First-principles data

rVV10 predicts that TiZr2S3Se3 (P3m1) has a calculated E_g (direct) of 0.280 eV.